Relaxed structures from a DFT study of these cases:
- Al on Si's site with added H near the interface of SiO2 on the polar faces of 4H-SiC
- Al on Si's site near the interface of SiO2 on the polar faces of 4H-SiC

They can include metastable forms and reference structures, such as a clean host or a free molecule. Learned potentials proposed many of the starting structures, and made any amorphous part.

A periodic cell (AlC91H9O63Si119), relaxed in r2SCAN:
283
Lattice="11.0972 0 0 -0.4268 11.089 0 -0.8096 0.6209 25.9901" pbc="T T T"
C 4.06 4.634 0.502
C 4.93 1.632 0.641
C 3.171 7.623 0.628
C 7.959 1.039 0.73
C 0.97 5.299 0.722
C 6.157 6.861 0.697
C 8.274 9.025 0.696
C 10.849 0.109 0.756
C 1.884 2.379 0.752
C 10.012 3.049 0.778
C 7.031 3.887 0.772
C 9.181 6.064 0.81
C 0.181 8.286 0.797
C 5.302 9.813 0.776
C 2.316 10.557 0.751
Si 3.623 2.896 1.23
Si 2.752 5.851 1.168
Si 6.594 2.172 1.343
Si 5.737 5.127 1.292
Si 7.852 7.319 1.349
Si 4.877 8.083 1.332
Si 1.893 8.816 1.339
Si 7.031 10.319 1.266
Si 1.458 0.658 1.373
Si 0.604 3.576 1.378
Si 8.735 4.314 1.386
Si -0.227 6.582 1.43
Si 9.981 9.496 1.372
Si 4.032 11.04 1.356
Si 9.631 1.362 1.489
C 2.747 5.839 3.121
C 6.59 2.147 3.23
C 3.616 2.894 3.157
C 5.725 5.108 3.191
C 7.872 7.316 3.23
C 4.875 8.068 3.214
C 1.901 8.802 3.227
C 7.03 10.308 3.186
C 4.031 11.032 3.235
C 1.465 0.664 3.253
C 9.598 1.384 3.323
C 0.615 3.605 3.255
C 8.732 4.352 3.257
C -0.225 6.568 3.283
C 9.996 9.517 3.253
Si 5.306 3.383 3.839
Si 2.337 4.121 3.817
Si 4.445 6.337 3.821
Si 1.492 7.068 3.847
Si 6.588 8.567 3.835
Si 6.167 0.424 3.857
Si 3.181 1.174 3.852
Si 0.206 1.891 3.915
Si 8.294 2.628 3.886
Si 10.441 4.84 3.887
Si 7.435 5.59 3.852
Si 9.578 7.8 3.885
Si 3.602 9.303 3.862
Si 0.614 10.022 3.876
Si 8.722 10.747 3.894
C 5.307 3.376 5.739
C 2.338 4.12 5.728
C 7.437 5.591 5.743
C 4.448 6.339 5.724
C 1.488 7.069 5.742
C 6.585 8.561 5.734
C 6.164 0.412 5.75
C 3.178 1.167 5.755
C 0.195 1.892 5.789
C 8.292 2.626 5.765
C 10.438 4.844 5.765
C 9.579 7.803 5.767
C 3.601 9.299 5.756
C 0.614 10.025 5.77
C 8.718 10.75 5.775
Si 1.475 0.664 6.402
Si 9.573 1.39 6.385
Si 6.58 2.133 6.376
Si 3.607 2.888 6.384
Si 0.635 3.623 6.379
Si 8.722 4.356 6.371
Si 5.724 5.107 6.36
Si 2.756 5.838 6.379
Si -0.222 6.574 6.371
Si 7.859 7.323 6.365
Si 4.879 8.062 6.372
Si 1.9 8.794 6.387
Si 10.003 9.527 6.4
Si 7.009 10.273 6.397
Si 4.031 11.021 6.39
C 8.725 4.353 8.247
C 5.72 5.109 8.243
C -0.22 6.577 8.246
C 7.855 7.328 8.241
C 1.471 0.666 8.292
C 9.571 1.387 8.256
C 6.574 2.124 8.257
C 3.606 2.882 8.283
C 0.638 3.623 8.257
C 2.751 5.836 8.275
C 4.878 8.06 8.267
C 1.896 8.794 8.276
C 10.001 9.531 8.284
C 7.007 10.276 8.288
C 4.027 11.017 8.286
Si 6.986 3.855 8.838
Si 9.155 6.109 8.832
Si 7.867 0.915 8.917
Si 4.876 1.649 8.939
Si 1.903 2.396 8.926
Si 10.033 3.101 8.851
Si 4.026 4.605 8.917
Si 1.045 5.341 8.911
Si 6.157 6.829 8.896
Si 3.176 7.561 8.914
Si 0.188 8.297 8.904
Si 8.286 9.041 8.915
Si 5.301 9.781 8.928
Si 2.324 10.518 8.918
Si -0.672 11.261 8.912
C 10.047 3.087 10.712
C 6.977 3.847 10.689
C 9.155 6.111 10.678
C 7.87 0.923 10.823
C 1.9 2.402 10.834
C 4.028 4.605 10.825
C 1.043 5.335 10.822
C 6.156 6.829 10.793
C 3.17 7.561 10.811
C 0.178 8.29 10.796
C 8.281 9.04 10.813
C 5.299 9.781 10.831
C 2.317 10.519 10.807
C -0.678 11.267 10.806
C 4.872 1.649 10.868
Si 8.727 4.346 11.107
Si 1.462 0.668 11.418
Si 5.762 5.091 11.392
Si -0.266 6.553 11.405
Si 7.876 7.287 11.417
Si 1.88 8.793 11.423
Si 9.998 9.535 11.408
Si 9.578 1.421 11.459
Si 6.599 2.164 11.453
Si 3.593 2.897 11.503
Si 0.597 3.615 11.461
Si 2.753 5.839 11.457
Si 4.873 8.055 11.47
Si 7.009 10.285 11.463
Si 4.014 10.995 11.483
C 8.74 4.311 12.83
C 1.465 0.67 13.278
C 5.805 5.08 13.271
C -0.279 6.521 13.312
C 7.937 7.213 13.301
C 1.845 8.795 13.301
C 9.995 9.549 13.284
C 7.019 10.349 13.336
C 9.584 1.446 13.447
C 6.606 2.189 13.388
C 0.56 3.617 13.421
C 2.769 5.84 13.37
C 4.814 8.033 13.37
C 4.009 10.981 13.405
C 3.572 2.914 13.471
Si 7.64 5.42 13.792
Si 9.588 7.792 13.849
Si 8.35 2.866 13.89
Si 10.19 4.781 13.859
Si 4.536 6.303 13.907
Si 1.417 7.063 13.905
Al 6.617 8.52 13.942
Si 0.595 10.039 13.896
Si 8.706 10.776 13.925
Si 6.163 0.442 13.963
Si 3.155 1.139 13.969
Si 0.218 1.87 14.002
Si 5.337 3.418 13.958
Si 2.237 4.187 14.05
Si 3.53 9.21 14.011
C 8.714 4.392 15.155
H 1.265 7.141 15.355
O 9.56 7.931 15.503
O 6.061 0.447 15.591
O 2.951 1.013 15.605
O 5.502 3.629 15.598
O 4.845 6.201 15.554
O 3.325 8.963 15.648
O 0.642 10.208 15.552
O 8.706 10.501 15.578
O 0.424 1.661 15.67
O 1.998 4.488 15.675
O 7.021 8.54 15.827
Si 1.523 0.542 16.231
H 8.695 4.434 16.242
Si 8.636 9.032 16.223
H 6.552 7.882 16.367
Si 5.194 4.923 16.512
Si 6.216 0.803 17.141
H 10.4 1.782 17.087
Si 2.411 5.151 17.101
O 2.49 6.769 17.108
Si 3.108 8.271 17.106
O 7.437 1.844 17.321
O 3.894 4.588 17.412
O 6.284 5.32 17.642
O 4.872 1.498 17.737
O 4.607 8.237 17.738
O 8.91 8.998 17.782
O 1.214 11.497 17.837
O 10.005 1.551 17.941
O 6.095 10.479 17.9
O 2.14 9.117 18.094
O 1.512 4.616 18.337
Si 8.605 2.185 18.387
O 8.733 3.806 18.536
Si 5.595 9.134 18.649
O 8.971 6.516 18.726
Si 8.443 8.025 18.993
O 6.826 8.134 18.986
Si 1.489 10.331 18.954
Si 4.554 2.245 19.143
Si 5.883 5.069 19.241
O 2.992 2.627 19.291
O 5.492 3.514 19.407
Si 8.707 5.105 19.503
Si 1.883 3.735 19.66
H 4.834 5.973 19.701
O 0.079 9.998 19.668
O 8.167 1.472 19.776
O 4.847 9.564 19.993
O 7.222 5.276 20.129
O 0.521 3.035 20.195
O 2.508 10.695 20.183
O 4.98 1.182 20.278
O 9.044 8.61 20.353
O 9.795 4.903 20.67
Si 4.061 10.793 20.68
O 2.439 4.68 20.884
Si -0.984 9.719 20.855
Si 8.676 1.193 21.281
Si -0.515 3.632 21.305
O 9.28 11.026 21.315
O 9.52 2.507 21.73
O 1.05 6.723 21.758
O -0.212 9.057 22.113
O 7.359 0.946 22.209
Si 1.656 5.275 22.183
O 4.527 10.694 22.225
O 0.418 4.241 22.504
Si 0.196 7.651 22.776
Si 5.633 11.542 23.075
O 9.963 6.808 23.204
O 2.538 5.538 23.511
O 5.231 1.59 23.833
O 8.836 4.461 24.092
O 1.141 7.91 24.067
O 4.087 3.703 24.215
O 9.765 2.032 24.311
O 5.085 5.988 24.311
O 3.937 8.179 24.268
O 6.675 8.25 24.273
O 2.385 10.111 24.328
O 8.71 10.375 24.326
O 6.165 10.659 24.303
O 0 11.24 24.326
O 2.627 1.575 24.357
Si 9.588 5.88 24.47
Si 3.679 5.182 24.611
Si 4.073 2.209 24.75
Si 5.323 7.512 24.821
Si 2.445 8.559 24.773
Si 7.317 9.671 24.835
Si 1.5 11.315 24.9
Si 9.633 11.626 24.884
Si 8.799 3.123 25.041
O 7.447 2.14 25.32
O -0.096 5.665 25.281
O 8.542 6.763 25.35
H 0.993 3.011 25.646
H 6.253 4.496 25.668
H -0.648 8.86 25.691
H 4.46 10.443 25.674

A periodic cell (AlC91H9O63Si119), relaxed in r2SCAN:
283
Lattice="11.0972 0 0 -0.4268 11.089 0 -0.8096 0.6209 25.9901" pbc="T T T"
C 4.064 4.635 0.5
C 4.938 1.632 0.64
C 3.175 7.627 0.628
C 7.962 1.043 0.733
C 0.973 5.302 0.724
C 6.16 6.864 0.697
C 8.277 9.03 0.696
C 10.853 0.114 0.757
C 1.888 2.383 0.753
C 10.014 3.054 0.779
C 7.035 3.892 0.774
C 9.184 6.069 0.812
C 0.185 8.291 0.797
C 5.307 9.816 0.776
C 2.321 10.562 0.751
Si 3.629 2.897 1.228
Si 2.756 5.854 1.168
Si 6.598 2.177 1.347
Si 5.74 5.131 1.293
Si 4.881 8.087 1.333
Si 1.898 8.821 1.34
Si 7.035 10.323 1.268
Si 1.462 0.663 1.375
Si 0.607 3.58 1.379
Si 8.738 4.32 1.388
Si -0.224 6.587 1.432
Si 7.855 7.324 1.35
Si 9.985 9.502 1.373
Si 4.037 11.043 1.358
Si 9.634 1.367 1.491
C 2.751 5.845 3.121
C 6.595 2.153 3.233
C 3.622 2.899 3.157
C 5.729 5.114 3.192
C 7.876 7.322 3.232
C 4.879 8.075 3.215
C 1.905 8.808 3.228
C 7.035 10.314 3.188
C 4.036 11.037 3.237
C 1.469 0.67 3.255
C 9.602 1.39 3.325
C 0.619 3.611 3.257
C 8.736 4.358 3.26
C -0.221 6.574 3.284
C 10 9.524 3.254
Si 5.31 3.389 3.841
Si 2.341 4.127 3.818
Si 4.449 6.344 3.823
Si 1.497 7.074 3.849
Si 6.592 8.574 3.838
Si 6.171 0.431 3.86
Si 3.186 1.18 3.854
Si 0.211 1.897 3.917
Si 8.299 2.635 3.889
Si 10.446 4.846 3.889
Si 7.439 5.597 3.854
Si 9.582 7.807 3.888
Si 3.607 9.309 3.865
Si 0.618 10.029 3.878
Si 8.726 10.753 3.897
C 5.312 3.385 5.742
C 2.343 4.128 5.729
C 7.441 5.6 5.745
C 4.453 6.347 5.727
C 1.492 7.077 5.744
C 6.589 8.569 5.737
C 6.169 0.42 5.753
C 3.184 1.175 5.758
C 0.2 1.9 5.791
C 8.297 2.635 5.768
C 10.442 4.853 5.768
C 9.583 7.811 5.77
C 3.606 9.307 5.759
C 0.619 10.033 5.773
C 8.723 10.758 5.778
Si 1.48 0.672 6.404
Si 9.578 1.399 6.388
Si 6.585 2.142 6.379
Si 3.612 2.896 6.386
Si 0.639 3.632 6.38
Si 8.727 4.365 6.374
Si 5.729 5.116 6.364
Si 2.762 5.847 6.381
Si -0.217 6.583 6.373
Si 7.863 7.332 6.369
Si 4.884 8.071 6.377
Si 1.905 8.802 6.391
Si 10.008 9.535 6.403
Si 7.014 10.281 6.401
Si 4.036 11.029 6.394
C 8.729 4.363 8.25
C 5.725 5.12 8.247
C -0.215 6.589 8.249
C 7.86 7.339 8.245
C 1.476 0.675 8.294
C 9.576 1.397 8.26
C 6.58 2.134 8.261
C 3.612 2.892 8.285
C 0.643 3.634 8.258
C 2.757 5.847 8.277
C 4.884 8.071 8.272
C 1.901 8.804 8.28
C 10.006 9.541 8.289
C 7.013 10.286 8.293
C 4.034 11.026 8.291
Si 6.99 3.866 8.843
Si 9.16 6.12 8.836
Si 7.872 0.925 8.922
Si 4.881 1.658 8.943
Si 1.908 2.407 8.926
Si 10.038 3.113 8.852
Si 4.032 4.616 8.92
Si 1.05 5.354 8.912
Si 6.162 6.84 8.904
Si 3.183 7.572 8.92
Si 0.192 8.308 8.91
Si 8.291 9.051 8.922
Si 5.309 9.79 8.937
Si 2.33 10.528 8.921
Si -0.667 11.272 8.915
C 10.051 3.102 10.714
C 6.981 3.858 10.693
C 9.158 6.124 10.681
C 7.877 0.933 10.831
C 1.905 2.415 10.833
C 4.034 4.617 10.827
C 1.047 5.35 10.82
C 6.162 6.84 10.801
C 3.179 7.575 10.817
C 0.182 8.305 10.804
C 8.287 9.051 10.821
C 5.309 9.791 10.843
C 2.323 10.53 10.809
C -0.672 11.28 10.811
C 4.878 1.658 10.871
Si 8.73 4.362 11.11
Si 1.471 0.681 11.416
Si 5.767 5.105 11.4
Si -0.263 6.565 11.408
Si 7.879 7.3 11.433
Si 1.888 8.805 11.428
Si 10 9.549 11.413
Si 9.584 1.437 11.453
Si 6.604 2.175 11.458
Si 3.598 2.909 11.501
Si 0.603 3.631 11.458
Si 2.758 5.852 11.458
Si 4.885 8.065 11.492
Si 7.018 10.292 11.481
Si 4.021 11.004 11.486
C 8.742 4.328 12.834
C 1.475 0.684 13.278
C 5.809 5.093 13.281
C -0.275 6.538 13.312
C 7.941 7.227 13.306
C 1.85 8.808 13.306
C 9.995 9.571 13.301
C 6.61 2.2 13.393
C 0.566 3.636 13.413
C 2.77 5.852 13.363
C 4.828 8.044 13.386
C 7.032 10.359 13.362
C 4.017 10.986 13.405
C 9.598 1.473 13.463
C 3.576 2.925 13.465
Si 7.643 5.443 13.798
Si 8.348 2.89 13.893
Si 10.194 4.798 13.858
Si 4.533 6.315 13.917
Si 1.421 7.074 13.904
Si 9.587 7.803 13.859
Si 0.606 10.054 13.9
Si 8.716 10.81 13.888
Si 6.166 0.451 13.965
Si 3.17 1.15 13.962
Si 0.243 1.896 13.996
Si 5.338 3.43 13.962
Si 2.244 4.201 14.043
Si 3.54 9.21 14.024
Al 6.628 8.518 14.063
C 8.719 4.408 15.158
H 1.27 7.145 15.352
O 9.607 7.976 15.504
O 6.047 0.455 15.592
O 2.978 1.017 15.601
O 5.476 3.619 15.602
O 4.769 6.17 15.559
O 0.644 10.236 15.553
O 0.467 1.695 15.669
O 1.996 4.481 15.669
O 3.316 8.956 15.659
O 8.782 10.561 15.673
O 7.045 8.582 15.793
Si 1.555 0.557 16.23
H 8.7 4.455 16.244
Si 8.528 8.924 16.235
H 8.979 11.291 16.354
Si 5.168 4.917 16.515
H 10.418 1.862 17.015
Si 2.392 5.139 17.103
O 2.43 6.755 17.12
Si 3.08 8.248 17.108
Si 6.099 0.752 17.156
O 7.231 1.879 17.413
O 3.874 4.585 17.434
O 9.721 1.367 17.483
O 6.282 5.254 17.639
O 4.728 1.386 17.747
O 4.546 8.175 17.786
O 8.899 8.971 17.785
O 1.19 11.514 17.84
O 6.056 10.437 17.885
O 2.093 9.117 18.062
Si 8.532 2.134 18.316
O 1.482 4.571 18.322
O 8.857 3.715 18.495
Si 5.585 9.066 18.626
O 8.951 6.461 18.703
Si 1.475 10.323 18.943
Si 8.43 7.978 18.982
O 6.82 8.096 19.024
Si 4.498 2.181 19.147
Si 5.881 4.988 19.225
O 2.945 2.576 19.307
O 5.452 3.442 19.372
Si 8.731 5.036 19.46
O 8.28 1.375 19.714
Si 1.852 3.699 19.651
H 4.872 5.91 19.736
O 0.057 10.015 19.656
O 4.857 9.529 19.983
O 7.247 5.118 20.089
O 0.487 2.983 20.17
O 2.503 10.656 20.172
O 4.966 1.142 20.286
O 9.073 8.543 20.338
O 9.804 4.866 20.646
Si 4.059 10.74 20.671
Si -0.983 9.673 20.848
O 2.41 4.638 20.874
Si 8.684 1.138 21.263
Si -0.53 3.59 21.297
O 9.269 10.963 21.34
O 9.498 2.468 21.718
O 1.048 6.682 21.761
O 7.336 0.915 22.15
O -0.183 9.028 22.096
Si 1.645 5.231 22.182
O 4.519 10.649 22.222
O 0.406 4.192 22.494
Si 0.209 7.627 22.774
Si 5.624 11.517 23.049
O 9.967 6.801 23.205
O 2.532 5.486 23.508
O 5.225 1.571 23.806
O 8.833 4.463 24.093
O 1.159 7.892 24.061
O 4.133 3.701 24.226
O 9.758 2.034 24.31
O 5.08 5.997 24.304
O 3.942 8.191 24.269
O 6.679 8.253 24.275
O 2.376 10.112 24.325
O 8.72 10.375 24.33
O 6.18 10.665 24.288
O 0.004 11.255 24.325
O 2.635 1.583 24.358
Si 9.587 5.88 24.474
Si 3.686 5.173 24.609
Si 4.089 2.202 24.744
Si 5.325 7.518 24.821
Si 2.448 8.562 24.773
Si 7.323 9.675 24.833
Si 1.503 11.324 24.9
Si 9.636 11.631 24.885
Si 8.796 3.126 25.044
O 7.441 2.148 25.322
O -0.095 5.665 25.283
O 8.543 6.766 25.351
H 0.996 3.015 25.648
H 6.256 4.5 25.67
H -0.645 8.866 25.692
H 4.465 10.447 25.673

A periodic cell (AlC91H9O63Si119), relaxed in r2SCAN:
283
Lattice="11.0972 0 0 -0.4268 11.089 0 -0.8096 0.6209 25.9901" pbc="T T T"
C 4.059 4.629 0.502
C 4.93 1.628 0.641
C 3.17 7.62 0.628
C 7.957 1.036 0.731
C 0.969 5.295 0.723
C 6.156 6.857 0.698
C 8.274 9.021 0.698
C 10.848 0.106 0.757
C 1.883 2.376 0.753
C 10.01 3.046 0.779
C 7.029 3.884 0.774
C 9.18 6.061 0.811
C 0.18 8.283 0.798
C 5.301 9.809 0.778
C 2.315 10.554 0.752
Si 3.623 2.892 1.229
Si 2.751 5.847 1.168
Si 6.593 2.169 1.345
Si 5.736 5.124 1.292
Si 7.851 7.315 1.35
Si 4.876 8.079 1.332
Si 1.893 8.812 1.34
Si 7.03 10.315 1.267
Si 1.456 0.655 1.374
Si 0.602 3.573 1.378
Si 8.734 4.311 1.387
Si -0.228 6.579 1.431
Si 9.98 9.493 1.373
Si 4.031 11.036 1.357
Si 9.63 1.359 1.489
C 2.747 5.837 3.122
C 6.59 2.144 3.231
C 3.616 2.891 3.158
C 5.724 5.105 3.192
C 7.872 7.313 3.232
C 4.875 8.066 3.215
C 1.901 8.799 3.228
C 7.03 10.305 3.187
C 4.031 11.029 3.237
C 1.464 0.662 3.254
C 9.598 1.381 3.324
C 0.615 3.602 3.256
C 8.731 4.35 3.259
C -0.226 6.565 3.284
C 9.996 9.515 3.254
Si 5.305 3.38 3.84
Si 2.337 4.119 3.817
Si 4.444 6.335 3.822
Si 1.492 7.066 3.848
Si 6.588 8.565 3.836
Si 6.167 0.422 3.858
Si 3.18 1.172 3.853
Si 0.206 1.889 3.916
Si 8.294 2.626 3.887
Si 10.441 4.837 3.888
Si 7.434 5.588 3.853
Si 9.577 7.798 3.886
Si 3.602 9.3 3.863
Si 0.614 10.02 3.877
Si 8.722 10.744 3.895
C 5.308 3.375 5.741
C 2.338 4.118 5.729
C 7.437 5.59 5.745
C 4.449 6.337 5.726
C 1.488 7.067 5.744
C 6.585 8.559 5.736
C 6.165 0.41 5.752
C 3.179 1.166 5.757
C 0.196 1.89 5.79
C 8.292 2.625 5.767
C 10.438 4.843 5.767
C 9.579 7.801 5.769
C 3.602 9.297 5.758
C 0.615 10.023 5.772
C 8.718 10.748 5.776
Si 1.476 0.662 6.402
Si 9.574 1.389 6.385
Si 6.58 2.132 6.377
Si 3.608 2.887 6.385
Si 0.635 3.622 6.379
Si 8.722 4.354 6.372
Si 5.724 5.106 6.363
Si 2.757 5.837 6.38
Si -0.222 6.572 6.371
Si 7.859 7.322 6.366
Si 4.88 8.061 6.374
Si 1.901 8.792 6.388
Si 10.003 9.525 6.4
Si 7.01 10.271 6.398
Si 4.032 11.019 6.391
C 8.725 4.352 8.248
C 5.72 5.109 8.247
C -0.219 6.576 8.247
C 7.856 7.328 8.243
C 1.472 0.665 8.293
C 9.572 1.386 8.257
C 6.575 2.123 8.259
C 3.607 2.881 8.285
C 0.639 3.622 8.257
C 2.753 5.835 8.277
C 4.88 8.059 8.27
C 1.898 8.793 8.277
C 10.002 9.53 8.286
C 7.008 10.275 8.29
C 4.029 11.016 8.288
Si 6.986 3.855 8.841
Si 9.155 6.108 8.832
Si 7.868 0.914 8.92
Si 4.877 1.648 8.942
Si 1.904 2.396 8.926
Si 10.034 3.101 8.852
Si 4.028 4.604 8.921
Si 1.047 5.34 8.91
Si 6.158 6.829 8.902
Si 3.179 7.56 8.917
Si 0.189 8.296 8.902
Si 8.286 9.041 8.916
Si 5.303 9.779 8.933
Si 2.326 10.518 8.917
Si -0.671 11.261 8.911
C 10.047 3.089 10.712
C 6.978 3.848 10.691
C 9.154 6.112 10.68
C 7.871 0.922 10.824
C 1.901 2.403 10.835
C 4.03 4.605 10.831
C 1.044 5.334 10.822
C 6.159 6.829 10.802
C 3.176 7.561 10.815
C 0.181 8.29 10.795
C 8.282 9.04 10.816
C 5.302 9.78 10.836
C 2.319 10.519 10.807
C -0.676 11.269 10.806
C 4.873 1.648 10.87
Si 8.726 4.347 11.108
Si 1.466 0.669 11.415
Si 5.765 5.092 11.401
Si -0.264 6.551 11.392
Si 7.875 7.291 11.424
Si 1.887 8.793 11.418
Si 9.998 9.539 11.398
Si 9.577 1.422 11.457
Si 6.6 2.164 11.455
Si 3.595 2.896 11.507
Si 0.597 3.613 11.461
Si 2.755 5.84 11.459
Si 4.881 8.056 11.488
Si 7.009 10.284 11.476
Si 4.017 10.993 11.485
C 8.738 4.315 12.832
C 1.467 0.671 13.276
C 5.807 5.083 13.28
C -0.274 6.521 13.311
C 7.938 7.215 13.315
C 1.851 8.796 13.297
C 9.996 9.552 13.284
C 7.02 10.346 13.342
C 9.587 1.45 13.44
C 6.607 2.191 13.386
C 0.561 3.615 13.42
C 2.764 5.84 13.372
C 4.824 8.031 13.382
C 4.01 10.977 13.405
C 3.574 2.913 13.476
Si 7.641 5.42 13.805
Si 9.587 7.797 13.768
Si 8.349 2.865 13.888
Si 10.189 4.771 13.858
Si 4.534 6.305 13.92
Si 1.424 7.067 13.889
Si 0.605 10.044 13.883
Si 8.699 10.788 13.931
Si 6.167 0.44 13.96
Si 3.16 1.135 13.97
Si 0.218 1.868 14.002
Si 5.341 3.418 13.968
Si 3.541 9.203 14.019
Si 2.238 4.183 14.053
Al 6.619 8.518 14.054
C 8.718 4.389 15.159
H 1.227 7.166 15.346
O 9.601 7.961 15.543
O 0.636 10.183 15.547
O 6.044 0.469 15.584
O 2.948 0.992 15.604
O 5.504 3.624 15.604
O 4.778 6.168 15.558
O 8.768 10.55 15.588
O 0.424 1.643 15.667
O 1.989 4.475 15.676
O 3.308 8.946 15.651
O 7.058 8.521 15.784
H -0.612 7.999 15.949
Si 1.52 0.524 16.231
H 8.698 4.426 16.245
Si 8.446 9.115 16.247
Si 5.188 4.92 16.519
Si 6.222 0.785 17.138
H 10.398 1.75 17.097
Si 2.408 5.13 17.105
O 2.45 6.75 17.096
Si 3.091 8.248 17.109
O 7.445 1.825 17.316
O 3.889 4.573 17.424
O 6.284 5.287 17.646
O 4.885 1.466 17.766
O 4.555 8.21 17.783
O 8.936 8.989 17.757
O 6.126 10.44 17.845
O 1.215 11.484 17.833
O 10.007 1.525 17.954
O 2.076 9.084 18.065
O 1.504 4.592 18.337
Si 8.607 2.17 18.387
O 8.745 3.791 18.522
Si 5.615 9.098 18.605
O 8.997 6.501 18.7
Si 1.49 10.313 18.949
Si 8.448 8.008 18.964
O 6.838 8.11 18.981
Si 4.562 2.233 19.162
Si 5.893 5.057 19.242
O 2.997 2.612 19.292
O 5.497 3.503 19.426
Si 8.721 5.095 19.485
Si 1.885 3.715 19.662
H 4.848 5.962 19.712
O 0.083 10.007 19.677
O 8.157 1.467 19.777
O 4.913 9.584 19.963
O 7.242 5.268 20.118
O 0.527 3.009 20.2
O 2.539 10.652 20.155
O 4.973 1.183 20.312
O 9.061 8.587 20.325
O 9.808 4.887 20.653
Si 4.088 10.769 20.666
Si -0.99 9.705 20.849
O 2.435 4.667 20.883
Si 8.669 1.18 21.28
Si -0.513 3.615 21.301
O 9.263 11.005 21.309
O 9.519 2.492 21.728
O 1.05 6.713 21.759
O -0.22 9.046 22.111
O 7.354 0.936 22.212
Si 1.653 5.262 22.181
O 4.538 10.655 22.219
O 0.414 4.229 22.502
Si 0.194 7.643 22.774
Si 5.627 11.522 23.07
O 9.962 6.8 23.204
O 2.536 5.522 23.511
O 5.214 1.567 23.824
O 8.832 4.457 24.094
O 1.141 7.907 24.064
O 4.101 3.697 24.218
O 9.76 2.027 24.313
O 5.083 5.985 24.311
O 3.936 8.177 24.269
O 6.675 8.245 24.275
O 2.384 10.11 24.329
O 8.709 10.37 24.329
O 6.164 10.655 24.308
O -0.002 11.236 24.328
O 2.619 1.578 24.361
Si 9.586 5.875 24.471
Si 3.68 5.175 24.609
Si 4.072 2.201 24.747
Si 5.321 7.509 24.821
Si 2.443 8.557 24.772
Si 7.316 9.667 24.836
Si 1.497 11.314 24.901
Si 9.631 11.622 24.885
Si 8.795 3.119 25.042
O 7.44 2.139 25.321
O -0.097 5.66 25.282
O 8.542 6.759 25.351
H 0.991 3.008 25.648
H 6.252 4.493 25.669
H -0.649 8.858 25.693
H 4.459 10.44 25.676
